cubic Cs2NaNF6 [Fm-3m, cubic], at a pressure of 9 GPa by rev-vdW-DF2 → hole mass (harmonic mean over directions) 5.996 m_e
C4H7I2NTe2 [Cc], +3.6% uniaxial strain along [001] by hybrid DFT (HSE06) (remark: doubtful) → hole mass (harmonic mean over directions) 3.540 m_e